Within ωB97M-V//ωB97X-D3(BJ), the gas-phase dissociative electron attachment e⁻ + GeH(NMe2) → GeH⁻ + NMe2 (remark: not checked against measurements) is found to have a 0 K thermochemical threshold energy of 2.21 eV. the gas-phase dissociative electron attachment e⁻ + RhCp(CO)(PH3) → RhCp(PH3)⁻ + CO was studied in ωB97M-V//ωB97X-D3(BJ) (remark: not checked against measurements; far from the other functionals), where its 0 K thermochemical threshold energy equals 1.28 eV. Within r2SCAN-D4//ωB97X-D3(BJ), the gas-phase dissociative electron attachment e⁻ + TaCl5(C2H4) → TaCl4(C2H4)⁻ + Cl (remark: not checked against measurements) is found to have a 0 K thermochemical threshold energy of 0.40 eV. Within CCSD(T)//ωB97X-D3(BJ), the electron-impact fragmentation of IrBr(CO)$_{3}$ gas into the cation Ir(CO)$_{3}$⁺ and the atomic anion Br⁻ (remark: not checked against measurements) is found to have a 0 K thermochemical threshold energy of 7.88 eV. the gas-phase dissociative electron attachment e⁻ + MgMe2 → MgMe⁻ + CH3 was studied in r2SCAN-D4//ωB97X-D3(BJ) (remark: not checked against measurements), where its 0 K thermochemical threshold energy equals 1.70 eV. the electron-induced fragmentation of gas-phase IrF into F⁺, a neutral iridium atom and 2 outgoing electrons was studied in ωB97M-V//ωB97X-D3(BJ) (remark: not checked against measurements; includes a large, rough spin-orbit shift), where its 0 K thermochemical threshold energy equals 21.60 eV. Within r2SCAN-D4//ωB97X-D3(BJ), the reaction HfHF(g) + e⁻ → HfH⁺(g) + F(g) + 2e⁻ (remark: not checked against measurements) is found to have a 0 K thermochemical threshold energy of 13.69 eV. Within B2GP-PLYP-D3(BJ)//ωB97X-D3(BJ), the gas-phase dissociative ionization e⁻ + HfCp(OH)3 → Hf(OH)3⁺ + Cp + 2 e⁻ (remark: not checked against measurements) is found to have a 0 K thermochemical threshold energy of 10.67 eV. the gas-phase dissociative ionization e⁻ + Co(MeCp)(CO)2 → Co(CO)2⁺ + MeCp + 2 e⁻ was studied in r2SCAN-D4//ωB97X-D3(BJ) (remark: not checked against measurements), where its 0 K thermochemical threshold energy equals 11.09 eV. Within B2GP-PLYP-D3(BJ)//ωB97X-D3(BJ), the gas-phase dissociative electron attachment e⁻ + GaMe3(PMe3) → GaMe3⁻ + PMe3 (remark: not checked against measurements) is found to have a 0 K thermochemical threshold energy of 1.02 eV. Within B2GP-PLYP-D3(BJ)//ωB97X-D3(BJ), the gas-phase DEA reaction BClBr + e⁻ → BBr + Cl⁻ (remark: not checked against measurements) is found to have a 0 K thermochemical threshold energy of 0.11 eV. Within CCSD(T)//ωB97X-D3(BJ), e + InF → In+ + F- + e (ion-pair production, gas phase) (remark: not checked against measurements) is found to have a 0 K thermochemical threshold energy of 7.78 eV. dissociative electron attachment to gas-phase SiFI yielding SiF⁻ + I was studied in r2SCAN-D4//ωB97X-D3(BJ) (remark: not checked against measurements), where its 0 K thermochemical threshold energy equals 2.11 eV. the reaction TiF$_{2}$(NH$_{2}$)(g) + e⁻ → TiF(NH$_{2}$)⁺(g) + F(g) + 2e⁻ was studied in CCSD(T)//ωB97X-D3(BJ) (remark: not checked against measurements), where its 0 K thermochemical threshold energy equals 13.68 eV. Within PBE0-D3(BJ)//ωB97X-D3(BJ), the gas-phase reaction e + NbFCl → NbCl + F⁺ + 2e (remark: not checked against measurements) is found to have a 0 K thermochemical threshold energy of 23.71 eV. the gas-phase dissociative ionization e⁻ + Te(SiMe3)F → Te(SiMe3) + F⁺ + 2 e⁻ was studied in PBE0-D3(BJ)//ωB97X-D3(BJ) (remark: not checked against measurements), where its 0 K thermochemical threshold energy equals 20.75 eV. the gas-phase dissociative electron attachment e⁻ + ZnMe(OtBu) → Zn(OtBu)⁻ + CH3 was studied in PBE0-D3(BJ)//ωB97X-D3(BJ) (remark: not checked against measurements), where its 0 K thermochemical threshold energy equals 1.51 eV. the gas-phase dissociative electron attachment e⁻ + GeMeF2 → GeMeF⁻ + F was studied in CCSD(T)//ωB97X-D3(BJ) (remark: not checked against measurements), where its 0 K thermochemical threshold energy equals 3.24 eV. the gas-phase dissociative electron attachment e⁻ + SbH(NHMe)2 → SbH(NHMe) + NHMe⁻ was studied in CCSD(T)//ωB97X-D3(BJ) (remark: not checked against measurements), where its 0 K thermochemical threshold energy equals 2.07 eV. the electron-impact fragmentation of GaClI$_{2}$ gas into the cation GaClI⁺ and the atomic anion I⁻ was studied in CCSD(T)//ωB97X-D3(BJ) (remark: not checked against measurements), where its 0 K thermochemical threshold energy equals 7.57 eV. Within r2SCAN-D4//ωB97X-D3(BJ), the gas-phase dissociative electron attachment e⁻ + nHexNH2 → CH3CH2CH2CH2CH2CH2NH + H⁻ (parent molecule: hexylamine) (remark: not checked against measurements) is found to have a 0 K thermochemical threshold energy of 3.32 eV. the gas-phase dissociative ionization e⁻ + Ir(MeCp)(C2H4) → Ir(C2H4)⁺ + MeCp + 2 e⁻ was studied in PBE0-D3(BJ)//ωB97X-D3(BJ) (remark: not checked against measurements), where its 0 K thermochemical threshold energy equals 11.40 eV. Within PBE0-D3(BJ)//ωB97X-D3(BJ), the dissociative (e,2e) reaction of gas-phase SeI yielding Se⁺ and atomic I (remark: not checked against measurements) is found to have a 0 K thermochemical threshold energy of 11.85 eV. the gas-phase dissociative ionization e⁻ + HBr → Br⁺ + H + 2 e⁻ was studied in PBE0-D3(BJ)//ωB97X-D3(BJ) (remark: not checked against measurements), where its 0 K thermochemical threshold energy equals 15.37 eV. Within CCSD(T)//ωB97X-D3(BJ), electron-impact cracking of WCl$_{3}$(NH$_{2}$) gas to WCl$_{3}$⁺ + NH$_{2}$ + 2e⁻ (remark: not checked against measurements; a ground state's spin is unsure) is found to have a 0 K thermochemical threshold energy of 11.80 eV. the gas-phase ion-pair formation e⁻ + MoO2Cl(OiPr) → MoOCl(OiPr)⁺ + O⁻ + e⁻ was studied in r2SCAN-D4//ωB97X-D3(BJ) (remark: not checked against measurements), where its 0 K thermochemical threshold energy equals 12.88 eV. Within B2GP-PLYP-D3(BJ)//ωB97X-D3(BJ), the electron-impact fragmentation of NbBr$_{4}$ gas into the cation NbBr$_{3}$⁺ and the atomic anion Br⁻ (remark: not checked against measurements) is found to have a 0 K thermochemical threshold energy of 8.02 eV. dissociative electron attachment to gas-phase AsHBr$_{2}$ yielding AsHBr⁻ + Br was studied in CCSD(T)//ωB97X-D3(BJ) (remark: not checked against measurements), where its 0 K thermochemical threshold energy equals 0.88 eV. Within r2SCAN-D4//ωB97X-D3(BJ), the gas-phase ion-pair formation e⁻ + SnCl3(OtBu) → SnCl2(OtBu)⁺ + Cl⁻ + e⁻ (remark: not checked against measurements) is found to have a 0 K thermochemical threshold energy of 7.97 eV. the gas-phase DEA reaction CF$_{2}$BrI + e⁻ → CFBrI + F⁻ was studied in ωB97M-V//ωB97X-D3(BJ) (remark: not checked against measurements), where its 0 K thermochemical threshold energy equals 1.50 eV. Within r2SCAN-D4//ωB97X-D3(BJ), dissociative electron attachment to gas-phase ZrCl$_{2}$Br$_{2}$ yielding ZrCl$_{2}$Br⁻ + Br (remark: not checked against measurements; a ground state's spin is unsure) is found to have a 0 K thermochemical threshold energy of 2.95 eV. the gas-phase dissociative electron attachment e⁻ + ZnCl(OAc) → ZnCl + OAc⁻ was studied in B2GP-PLYP-D3(BJ)//ωB97X-D3(BJ) (remark: not checked against measurements), where its 0 K thermochemical threshold energy equals 1.16 eV.